MACE-MPA-0 (machine-learned potential) gives SnSb7 (space group R3m) (remark: without LO-TO splitting) a highest zone-center phonon of 157 cm⁻¹.
DFT (r2SCAN) predicts that Sc4Ga3N7 (space group C2/m) has a formation energy of -1.30 eV per atom.
optB88-vdW predicts that a sheet of PdTe2 (+2% biaxial strain in its plane) has a calculated band gap of 1.18 eV.
SCAN predicts that ordered Hf0.25Zr0.75S2 (space group No. 121) (remark: doubtful: it includes the strain energy of another functional's geometry) has a formation energy of -1.58 eV per atom.
DFT (LDA) predicts that TaSi4C3Ge2 (space group No. 156) (under an applied pressure of 2 GPa) has a density of states within about 0.2 eV of the Fermi level of 0.295 states/eV per atom.
r²SCAN+rVV10 predicts that TiPtSe2Te2 (space group No. 164) (under an applied pressure of 3 GPa) has a magnetic moment of 0.05 μB per atom.
PBE+D3 gives HgTe (space group No. 186) a lowest optical phonon at the zone centre (negative if imaginary) of 13.37 cm⁻¹.
DFT-PBE gives KNbO2S (space group P4mm) (+1.5% biaxial strain in the (001) plane) a volume of 19.2 Å³ per atom.
DFT-PBEsol gives In4AlP5 (space group Cm) (on the lattice of In4AlAs5) a mean distance to the nearest neighbour of 2.560 Å and a mean distance from the P site to its 4 nearest neighbours of 2.601 Å.
DFT-PBE predicts that Ca3Ag3P2As (space group No. 174) (uniaxial ε_[1-100] = -3%, ε⊥ = 0) has a calculated band gap of 0.00 eV.
DFT (r2SCAN) gives YAlN2 (space group No. 123) a formation energy of -1.19 eV per atom.
DFT-PBEsol gives PbGeSTe (space group R3m) (remark: without LO-TO splitting) a highest zone-center phonon of 187 cm⁻¹.
DFT (r2SCAN) predicts that W2MoCrN4 (space group No. 164) (-2% [0001] uniaxial strain) (remark: doubtful) has a mean transverse strain of 0.485 %.
PBE0@PBE predicts that ordered W0.5Mo0.5Te2 (space group No. 187) (+0.8% [1-100] uniaxial strain) has a calculated smallest direct gap of 1.984 eV.
DFT-PBE predicts that HfZrO4 (space group R-3m) has a calculated band gap of 3.63 eV.
rSCAN gives ScNbC2 (space group R-3m) a density of states within about 0.2 eV of the Fermi level of 0.140 states/eV per atom.
PET-OMat-S (machine-learned potential) predicts that Mn2PdZn (space group No. 123) (biaxial ε∥ = +0.5%, (001) plane) has a volume of 14.7 Å³ per atom.
WC gives HfTi2VO8 (space group No. 3) (biaxial ε∥ = +1.6%, (010) plane) a largest spin moment on one atom of 0.923 μB.
PET-OMAD-S (machine-learned potential) gives Sc2PtCdZn2 (space group No. 38) (sheared by +2.4% between the [100] and [010] axes) an energy relative to the unstrained cell of 1.490 meV/atom and a shear stress of 1.165 GPa.
revPBE gives ordered W0.5Mo0.5 (space group No. 166) (under an applied pressure of 6 GPa) a density of states within about 0.2 eV of the Fermi level of 0.747 states/eV per atom and a mean Fermi velocity of 6.879 10⁵ m/s.
DFT-PBEsol predicts that FeCo2Au4 (space group No. 166) has a magnetic moment of 0.92 μB per atom.
DFT-PBEsol gives HfW3C2 (space group P63/mmc) (+2% biaxial strain in the (0001) plane) a strain normal to the (0001) plane of -1.896 %.
HSE06@PBE gives BaMgSe2 (space group No. 166) (under an applied pressure of 2 GPa) a calculated band gap of 2.53 eV.
B3LYP predicts that wurtzite InN (space group No. 186) has a calculated band gap of 1.00 eV. When InN (P63mc) is measured, the band gap is 0.7 eV (approximate).